Pb2InNa (space group P4/mmm) by r2SCAN -> bulk modulus 36 GPa
As2TeO8 (space group Cc), wavelength: 266, thickness: 1200, diameter: 40, bias: 3, gap: HSE06, bands: semilocal by HSE06, with r2SCAN's spin-orbit correction -> calculated band gap in the photodiode 3.50 eV
V2ZrScO6 (space group R3) by r2SCAN -> energy of formation -3.15 eV per atom
MoNO2F5 (space group P1) by r2SCAN+rVV10 -> bulk modulus 15 GPa
(103)-oriented In3AuPd2Ti3Li2 surface (space group I-4m2) by r2SCAN (remark: may be polar) -> surface energy 1.48 J/m²
BeNa2K2P2 (space group R-3m) by HSE06 -> calculated least direct gap 1.61 eV
CoRuBe8AlSi (space group R3m) by r2SCAN -> density 4.50 g/cm³, energy above competing phases -5 meV/atom, cohesive energy 4.50 eV/atom
AlBa3N3 (space group P21/c), temperature: 300 by Boltzmann equation in r2SCAN -> mean lattice thermal conductivity at 300 K by the Boltzmann equation in r2SCAN 1.73 W/(m K), lattice thermal conductivity in its worst direction at 300 K by the Boltzmann equation in r2SCAN 1.36 W/(m K), ratio of the best direction's lattice thermal conductivity to the worst's at 300 K by the Boltzmann equation in r2SCAN 1.48, mean width of the phonons, as a share of their frequency, at 300 K by the Boltzmann equation in r2SCAN 2.72 %, share of the lattice thermal conductivity that is tunnelling between modes at 300 K by the Boltzmann equation in r2SCAN 19.67 %
WO3 (space group P6cc) by HSE06 -> energy of formation -2.11 eV per atom [measured: WO3 (yellow, P21/c): formation enthalpy -840 kJ/mol (298 K)]
Zn5Cu6Mg (space group P-3m1) by r2SCAN -> bulk modulus 120 GPa
Ir2GeTe (space group Pmc21) by r2SCAN+rVV10 -> energy of formation -0.08 eV per atom
(100)-oriented TlCs2Sb7 surface (space group P-1) by r2SCAN+rVV10 (remark: perhaps lowered by a distortion) -> surface energy 0.16 J/m²